Computed values

| Formula | Symmetry | Case | Theory | Result | lab value |
|---|---|---|---|---|---|
| HgCd2S3 | I-4m2 | - | GGA-PBEsol | density 5.787 g/cm^3; mean nearest-neighbor separation 2.525 angstrom; lattice parameter a 4.137 angstrom; lattice parameter c 17.49 angstrom; average of the 4 shortest interatomic distances from the S site 2.530 angstrom | - |
| monoclinic TaBiBa2O6 | - | - | GGA-PBE | density 7.774 g/cm^3; mean nearest-neighbor separation 2.193 angstrom; lattice parameter a 10.56 angstrom; b 6.107 angstrom; lattice parameter c 6.166 angstrom; angle between the a and c axes of the conventional cell 125.2 deg | - |
| antifluorite K2O | Fm-3m | - | r²SCAN | density 2.417 g/cm^3; mean nearest-neighbor separation 2.760 angstrom; lattice parameter a 6.373 angstrom; average of the 8 shortest interatomic distances from the O site 2.760 angstrom | density = 2.35 g/cm³ (cubic, 298 K), a = 6.436 Å (anti-fluorite, 298 K) |
| AlGaAs2 | Cm | ordered Cm structure | GGA-PBE | density 4.304 g/cm^3; mean nearest-neighbor separation 2.484 angstrom; lattice parameter a 13.35 angstrom; b 8.112 angstrom; lattice parameter c 9.691 angstrom; angle between the a and c axes of the conventional cell 133.5 deg | - |